DFT results

wurtz-stannite SnCdLi₂S₄, Sn vacancy | HSE06 (remark: further charges may be stable) | (0/2+) level relative to the valence band maximum: 1.68 eV | (0/2+) level's depth below the conduction band minimum: 1.39 eV | (2-/0) level relative to the valence band maximum: 2.55 eV | (2-/0) level's depth below the conduction band minimum: 0.52 eV